Computed values

amorphous Ga-Zn-O with Ga:Zn = 5:1, O atom (bonded to 3 Ga; 2.62 Å from the defect) at interstitial H (charge -1; as a hydroxyl; nearest metals Ga at 2.3 Å, Zn at 2.8 Å, Ga at 3.0 Å, Ga at 3.1 Å and Ga at 3.1 Å)
functional: r2SCAN
remark: not checked against measurements; a learned potential made the glass; metals trap two of the electrons, and in HSE06 such forms are almost never as stable as charge +1; without the cell's charged background, about 0.2 eV higher per unit of positive charge; with the core hole its sign may differ
initial-state ΔBE(O 1s) vs. the O mean in the defect-free film: -0.04 eV
initial-state contribution to the O 1s binding energy shift, referenced to the same atom with no defect present: -0.08 eV

gaseous NbI2, name: niobium diiodide
functional: binary-encounter-Bethe (BEB) theory on Hartree-Fock orbitals with an ωB97M-V threshold
remark: not checked against measurements; Hartree-Fock's electronic state may differ from DFT's
Maxwell-averaged electron ionisation rate coefficient ⟨σv⟩ at Te = 2 eV: 8.9e-16 m³/s
Maxwell-averaged electron ionisation rate coefficient ⟨σv⟩ at Te = 3 eV: 6.2e-15 m³/s
Maxwell-averaged electron ionisation rate coefficient ⟨σv⟩ at Te = 5 eV: 3.4e-14 m³/s
Maxwell-averaged electron ionisation rate coefficient ⟨σv⟩ at Te = 10 eV: 1.4e-13 m³/s

Al3Sc (space group Pm-3m), Sc on Al's site paired with one Al vacancy
functional: r2SCAN
remark: not checked against measurements
migration volume: 2.8 Å3
effective attempt frequency ν* from the Vineyard formula: 4.0 THz
magnitude of the imaginary frequency at the saddle point: 4.4 THz

isolated Ga⁰–Zr⁰ atom pair, lowest electronic state found, relative to the separate atoms
functional: scalar-relativistic LDA
remark: not checked against measurements
potential energy of interaction with the atoms 1.3 Å apart: 37.14 eV
potential energy of interaction with the atoms 1.4 Å apart: 23.90 eV
potential energy of interaction with the atoms 1.5 Å apart: 15.00 eV
potential energy of interaction with the atoms 1.6 Å apart: 9.004 eV
potential energy of interaction with the atoms 1.8 Å apart: 2.324 eV
potential energy of interaction with the atoms 2 Å apart: -0.565 eV

Pt₅AlP (space group P4/mmm), r2SCAN structure
functional: PBEsol + Boltzmann transport with a constant mean free path
remark: not checked against measurements
three-axis average of the transverse orbital MR at a field-mean free path product of 100 T nm: 1.5 %
three-axis average of the transverse orbital MR at a field-mean free path product of 1000 T nm: 47 %
orbital contribution to the longitudinal magnetoresistance at Bλ = 100 T nm, averaged over x, y and z: 0.39 %
orbital contribution to the longitudinal magnetoresistance at Bλ = 1000 T nm, averaged over x, y and z: 10 %

O-site N dopant in amorphous InGaZnO (In/Ga/Zn = 5/1/3), at an O site originally bonded to Ga at 1.92 Å, Zn at 2.14 Å, In at 2.26 Å, In at 2.28 Å
functional: r2SCAN
remark: a learned potential made the glass; not checked against measurements, and a related check on crystals missed; one site in one model
transition level ε(+/-) measured from the VBM: 0.48 eV

gaseous MoBr3⁻, quintet, anion of: molybdenum tribromide
functional: ωB97X-D3(BJ)
shortest center-to-ligand Mo-Br distance: 2.482 Å
max. central atom-ligand distance d(Mo-Br): 2.531 Å
minimum bond angle θ(Br–Mo–Br): 106 degrees
maximum Br-Mo-Br angle: 148 degrees

free-standing porous h-BN monolayer (one six-atom ring missing, 6 edge atoms capped with one H each) interacting with a single N₂ molecule
functional: transition-state theory on rev-vdW-DF2 on r²SCAN+rVV10 geometries
remark: not checked against measurements; rough, by a factor of ten or more; no tunnelling
log10 of the permeation rate per pore in s⁻¹ from the gas at 1 bar and 25 °C: -19.2
log10 of the permeation rate per pore in s⁻¹ from the gas at 1 bar and 400 °C: -5.4

C_S in free-standing puckered monolayer GeS
functional: r²SCAN+rVV10
remark: such values missed their lab check
transition level ε(+/0) measured from the VBM: -0.32 eV
transition level ε(+/0) measured down from the CBM: 2.30 eV
charge-state transition energy E(+1/0) on the absolute vacuum scale: -5.65 eV
transition level ε(0/-) measured from the VBM: 1.23 eV
transition level ε(0/-) measured down from the CBM: 0.75 eV
charge-state transition energy E(0/-1) on the absolute vacuum scale: -4.10 eV

diamond cubic elemental silicon, Taᵢ, charge 0, spin 1/2, about C3v symmetry, nucleus: Si with 4 Si at 2.32 to 2.40 Å and 1 Ta at 2.52 Å, 2.52 Å from the atom with the most spin
functional: r²SCAN on HSE06 geometries
remark: sensitive to the k-mesh; the isotropic part lacks core polarization
isotropic hyperfine constant a(²⁹Si): 22.1 MHz
anisotropic ²⁹Si hyperfine constant b (A∥ = a + 2b): -2.25 MHz

bare Cu(111) surface, reaction RuO4 → RuO4* (between the inhibitors) at a full inhibitor layer of butylamine (bound by BuNH2 → C4H10N* + ½ H2; 6.1 per nm²), 1.48 nm² cell, gas at 10 Pa
functional: transition-state theory on r²SCAN+rVV10
remark: not checked against measurements; from a constrained structure, not a true saddle; the adsorbed precursor is ionized, so this holds only at about one per cell; the top may be a constrained point on the way into the layer; with estimated vibrations
log10 of the pre-exponential factor for the reaction from the adsorbed state in s⁻¹ at 250 °C: 12.1
log10 of the first-order rate constant for reaction of the adsorbed species, in s⁻¹, at 250 °C: -0.4

interstitial oxygen in amorphous indium gallium zinc oxide (In:Ga:Zn = 1:4:1), at a site where it rests at charge 0 as a peroxide ion, with O bonded to Ga at 1.92 Å, Ga at 1.95 Å, and O bonded to Ga at 2.03 Å, Zn at 2.06 Å
functional: r2SCAN
remark: a learned potential made the glass; not checked against measurements, and a related check on crystals missed; the RPA puts such levels lower in energy; one site in one model
transition level ε(0/2-) measured down from the CBM: 0.78 eV

hydroxylated monoclinic ZrO₂(1̄11) with 4.5 bridging OH nm⁻², reaction O-H* + MoCl5 → O-MoCl4* + HCl at a full inhibitor layer of trimethoxy(propyl)silane (bound by Si(nPr)(OMe)3 + H* → SiC5H13O2* + CH4O; 2.3 per nm²), 1.33 nm² cell, gas at 10 Pa
functional: transition-state theory on rev-vdW-DF2//r²SCAN+rVV10
remark: not checked against measurements; a higher saddle may lie on the way; from a constrained structure, not a true saddle; with estimated vibrations
log10 of the first-order rate constant for reaction of the adsorbed species, in s⁻¹, at 400 °C: -9.5

gas-phase dissociative ionization e⁻ + WCpH2 → WCpH + H⁺ + 2 e⁻
functional: PBE0-D3(BJ)//ωB97X-D3(BJ)
remark: not checked against measurements; a ground state's spin is unsure
thermochemical threshold Eth(0 K): 16.57 eV

fluorinated α-Al₂O₃(0001) with 10.2 F/nm², reaction Al(CH3)2* + F* + CH4(g) → Al(CH3)3* + HF(g) at a top Al atom (originally bonded to 3 F and 3 O), in a rebuilt form of the surface, 1.37 nm² cell
functional: RPBE//r²SCAN+rVV10
remark: not checked against measurements; a state may be metastable; the starting site has a lower form; the surface has many rebuilt forms, and lower ones may exist
ΔE of ligand uptake: 2.10 eV

the gas-phase dissociative ionization e⁻ + ZnEt(OEt) → ZnEt + OEt⁺ (rearranged) + 2 e⁻
functional: CCSD(T)//ωB97X-D3(BJ)
remark: not checked against measurements
thermochemical threshold Eth(0 K): 10.19 eV